ZnSe (F-43m) with In on 1.56% of the Zn sites (3.4×10²⁰ cm⁻³), periodic array of neutral dopants, at the undoped r2SCAN lattice, no spin-orbit coupling
functional: TASK on r2SCAN geometries
remark: not checked against measurements; its carriers are neither clearly free nor bound
mean energy of the majority-spin In s level in the conduction band (above the valence band edge): 2.91 eV
bottom of the majority-spin In s level in the conduction band (above the valence band edge): 2.83 eV
top of the majority-spin In s level in the conduction band (above the valence band edge): 2.96 eV
filling of the majority-spin In s level in the conduction band: 95 %
share on In of the majority-spin In s level in the conduction band: 32 %